DFT results

Task: estimate the rev-vdW-DF2 result for Ta(HI)NI on N-terminated ε-TaN(10$\bar{1}$1) (remark: some starts fell apart, so it may be short-lived).
Answer: smallest bond length between Ta of the adsorbate and N of the surface 2.19 Å, shortest Ta(adsorbate)–Ta(surface) bond length 2.72 Å, smallest bond length between I of the adsorbate and Ta of the surface 2.90 Å, smallest bond length between N of the adsorbate and Ta of the surface 2.08 Å, maximum Ta–I bond distance in the adsorbate 2.90 Å and I-H bond length of the adsorbed species 1.69 Å

Q: What does rev-vdW-DF2 give for TaF$_{5}$ on clean TiN(100) (intact molecule, surface coverage 0.86 nm^-2)?
A: The shortest Ta_ads–N_surf bond distance is 2.04 Å.